First-principles data

crystal	space group	theory	result
Zn2Tl3NaF8	P-3m1, trigonal	r2SCAN	mean Bader charge on sodium atoms 0.90 e; mean Bader charge on thallium atoms 0.88 e; mean Bader charge on zinc atoms 1.43 e; mean Bader charge on fluorine atoms -0.80 e
In3CrLa3Ge2	P-62m, hexagonal	r2SCAN	mean Bader charge on lanthanum atoms 1.36 e; mean Bader charge on chromium atoms 0.02 e; mean Bader charge on indium atoms -0.45 e; mean Bader charge on germanium atoms -1.37 e
AcHS	P63/mmc	r2SCAN	mean Bader charge on actinium atoms 2.05 e; mean Bader charge on hydrogen atoms -0.67 e; mean Bader charge on sulfur atoms -1.39 e
Co12Y2P7	P-6, hexagonal	r2SCAN	mean Bader charge on yttrium atoms 1.70 e; mean Bader charge on cobalt atoms 0.13 e; mean Bader charge on phosphorus atoms -0.71 e
Cu2Ag5F12	Cm, monoclinic	r²SCAN+U	mean Bader charge on silver atoms 1.09 e; mean Bader charge on copper atoms 1.44 e; mean Bader charge on fluorine atoms -0.69 e
Mg2YCa	P4/mmm, tetragonal	r2SCAN	mean Bader charge on calcium atoms 1.21 e; mean Bader charge on yttrium atoms 0.95 e; mean Bader charge on magnesium atoms -1.08 e
CuHfSiAs	P4/nmm, tetragonal	r2SCAN	mean Bader charge on hafnium atoms 1.65 e; mean Bader charge on copper atoms 0.12 e; mean Bader charge on silicon atoms -0.64 e; mean Bader charge on arsenic atoms -1.13 e
La2OSe2	Ibam, orthorhombic	r2SCAN	mean Bader charge on lanthanum atoms 1.97 e; mean Bader charge on oxygen atoms -1.35 e; mean Bader charge on selenium atoms -1.29 e
Sn2Y2Sr2O	I4/mmm, tetragonal	r2SCAN	mean Bader charge on strontium atoms 1.37 e; mean Bader charge on yttrium atoms 1.66 e; mean Bader charge on tin atoms -2.26 e; mean Bader charge on oxygen atoms -1.54 e
InMn3Cs2F12	R-3m, rhombohedral	r²SCAN+U	mean Bader charge on cesium atoms 0.95 e; mean Bader charge on manganese atoms 1.81 e; mean Bader charge on indium atoms 2.19 e; mean Bader charge on fluorine atoms -0.79 e
SnOsPa	P-62m, hexagonal	r2SCAN	mean Bader charge on protactinium atoms 1.55 e; mean Bader charge on osmium atoms -1.59 e; mean Bader charge on tin atoms 0.04 e
PrIr2B2	Fddd	r2SCAN	mean Bader charge on praseodymium atoms 1.70 e; mean Bader charge on iridium atoms -0.89 e; mean Bader charge on boron atoms 0.04 e
FeLaSi2	Cmcm, orthorhombic	r2SCAN	mean Bader charge on lanthanum atoms 1.45 e; mean Bader charge on iron atoms -0.09 e; mean Bader charge on silicon atoms -0.68 e
ZrSb	P6_3/mmc, hexagonal	r²SCAN+rVV10	mean Bader charge on zirconium atoms 1.43 e; mean Bader charge on antimony atoms -1.43 e
MgB2O4 (magnesium metaborate)	C2/c, monoclinic	r2SCAN	mean Bader charge on magnesium atoms 1.77 e; mean Bader charge on boron atoms 2.43 e; mean Bader charge on oxygen atoms -1.66 e
Ce2Ni7P4	Pmn21	r2SCAN	mean Bader charge on cerium atoms 1.54 e; mean Bader charge on nickel atoms -0.01 e; mean Bader charge on phosphorus atoms -0.75 e